Calculated properties

reaction Ta((CH3)3CN)(N(CH3)2)3* → Ta((CH3)3CN)(CH3NCH2)(N(CH3)2)2* + H* on Si-terminated TaSi2(10-12)
functional: optB88-vdW//rev-vdW-DF2
remark: this method puts whole depositions too far uphill
reaction energy (each species adsorbed separately): -0.10 eV

cyclopentadienyl formation via cyclo[CH(SiI)CHCHCHCH]* → C5H5* + SiI* on MnP-type RhSi(011) with Si termination (lattice constants b < a < c)
functional: rev-vdW-DF2
remark: not checked against measurements
reaction energy (each species adsorbed separately): 0.67 eV

WOCl4* + Si* → WOCl3* + SiCl* step on the (110) surface of W
functional: optB88-vdW//rev-vdW-DF2
remark: this method puts whole depositions too far uphill
reaction energy (each species adsorbed separately): -0.57 eV

the reaction CH2CCCCH2* → CH2CC* + CH2C* on Ru/Si-terminated CsCl-type RuSi(110)
functional: rev-vdW-DF2
remark: not checked against measurements
reaction energy (each species adsorbed separately): -0.22 eV

clean (0001) surface of ruthenium, reaction Hf(NEtMe)4 → Hf(NEtMe)3* + NEtMe* (Hf(NEtMe)4 = tetrakis(ethylmethylamido)hafnium) at a full inhibitor layer of bis(dimethylamino)dimethylsilane (bound by SiMe2(NMe2)2 → SiC6H17N2* + ½ H2; 1.9 per nm²), less one molecule per cell,, 1.57 nm² cell
functional: optB88-vdW//r²SCAN+rVV10
remark: not checked against measurements
reaction energy (from the separated reactants to the adsorbed products): -0.54 eV

the reaction AlBr* → Al* + Br* on Al-terminated γ-TiAl(110)
functional: optB88-vdW//rev-vdW-DF2
remark: this method puts whole depositions too far uphill
reaction energy (each species adsorbed separately): 0.79 eV

7 at.% F-doped silica glass (SiOF) modeled as Si36F8O68, reaction Si-F + H2O → Si-OH + HF of one molecule with one Si-F bond, at one 1.58 Å bond picked for a low product, with the attacked Si bonded to 1 F and 3 O, and the leaving F to 1 Si
functional: r²SCAN on r²SCAN+rVV10 geometries
remark: the same calculation in r2SCAN+rVV10 missed its lab check on reaction energies; the glass is a bond-switching model
reaction energy (from the free gas and the empty glass, with the by-product removed to the gas, negative if favourable): 0.29 eV

OH-terminated amorphous HfO2 (6.7 OH nm⁻²), reaction HfCp(NMe2)3 → HfCp(NMe2)3* (between the inhibitors; HfCp(NMe2)3 = (cyclopentadienyl)tris(dimethylamido)hafnium) at a full inhibitor layer of 1,3-dimethylimidazol-2-ylidene (bound by IMe + H* → C5H9N2*; 0.8 per nm²), 1.19 nm² cell
functional: HSE06-D3(BJ)//r²SCAN+rVV10
remark: not checked against measurements; one patch of a glass that a learned potential made
reaction energy (from the separated reactants to the adsorbed products): -1.88 eV